First-principles data

LiF(100), ligand transfer F* + TiCl4 → Cl* + TiFCl3, which hands Cl to a top Li atom (originally bonded to 5 F), 1.18 nm² cell
functional: r²SCAN+rVV10
remark: the saddle covers only part of the step
transition-state Bader charge of the reacting Li atom: 0.91 e
transition-state Bader charge of the reacting F atom: -0.91 e
transition-state Bader charge of the reacting Ti atom: 2.05 e
transition-state Bader charge of the reacting Cl atom: -0.52 e